First-principles data

With DFT-r2SCAN, we obtain for Au<sub>2</sub>AgGa (space group P4/mmm) (remark: metallic, and in good metals electrons carry most of the heat) a bulk-to-shear modulus ratio of 12.9, a longitudinal wave speed c<sub>L</sub> of 3.03 km/s, a transverse elastic wave velocity v<sub>t</sub> of 0.80 km/s, an average sound velocity of 0.92 km/s, a characteristic Debye temperature Θ of 106 K and a minimum lattice contribution to the thermal conductivity of 0.39 W m-1 K-1.

Calculations on HfNiSi<sub>3</sub> (space group Cmmm) with DFT-r2SCAN (remark: metallic, and in good metals electrons carry most of the heat) yield a bulk-to-shear modulus ratio of 1.66, a longitudinal wave speed c<sub>L</sub> of 6.31 km/s, a transverse elastic wave velocity v<sub>t</sub> of 3.65 km/s, an average sound velocity of 4.05 km/s, a characteristic Debye temperature Θ of 492 K and a minimum lattice contribution to the thermal conductivity of 1.3 W m-1 K-1.